Calculated properties

crystal & symmetry & system & functional & remark & result \\
\hline
La3YTi4O14 & R-3m & - & r2SCAN & - & bulk modulus 192 GPa \\
chalcopyrite MgSiP2 & I-42d & (110) surface & r2SCAN & - & surface energy 0.90 J/m2 \\
hexagonal Hf$_{3}$GaC$_{2}$ & P6$_{3}$/mmc & isolated Pd impurity & r2SCAN & - & heat of solution of Pd -0.10 eV; heat of solution of Pd at saturation 0.96 eV; change of volume by one atom of Pd -0.7 Å³ \\
triclinic Ba$_{7}$ScW$_{8}$O$_{32}$ & P1 & - & PBEsol & - & density 6.58 g/cm³; energy above competing phases 61 meV/atom \\
monoclinic In$_{5}$P$_{3}$Te$_{3}$ & Cm & - & r2SCAN+rVV10 & - & net magnetic moment 0.00 μB/atom \\
monoclinic Ti$_{4}$Ta$_{2}$C$_{5}$ & C2/m & F$_{i}$ center & r2SCAN & - & binding energy of one added F atom 3.78 eV; volume that one added F atom takes up 4.1 Å³; change of the cell's net moment with one F atom added 0.00 μB \\
monoclinic NaBa$_{4}$B$_{10}$O$_{18}$ClF$_{2}$ & P2$_{1}$/c & (001)-oriented surface & r2SCAN & perhaps lowered by a distortion & surface energy 0.80 J/m2 \\
ZrAu3 & Pmmn & (100) surface & r2SCAN+rVV10 & - & surface energy 1.68 J/m2 \\
hexagonal Ho$_{6}$NiBi$_{2}$ & P-62m & - & r2SCAN & 4f moments left out & largest atomic moment 0.32 μB; magnetisation 0.19 T; size of the spin polarisation at Fermi level 17 %; lead of parallel spins over the best other order 10 meV per magnetic atom \\
MgSnP2 & I-42d & - & HSE06+D3 & - & net magnetic moment 0.00 μB/atom \\
Sr23Ca8MoO32 & P4/mmm & - & r2SCAN & - & formation energy -2.91 eV/atom \\
orthorhombic CuPSe & Pnma & - & r2SCAN & - & bulk modulus 77 GPa \\